[PBE0] HfZrO4 (HZO) (Pc, No. 7), La_Zr–Mg_Hf center, modeled as an ordered alloy (remark: the host may rearrange around La_Zr–Mg_Hf(+1); the host may rearrange around La_Zr–Mg_Hf(0)): E(0/+) - E_VBM = 1.05 eV
[r2SCAN with HSE06 band edges] NdBi2O4I (P4/mmm, No. 123), point defect V_Nd (remark: 4f levels left out): E(3-/2-) - E_VBM = 0.58 eV, E_CBM - E(3-/2-) = 1.46 eV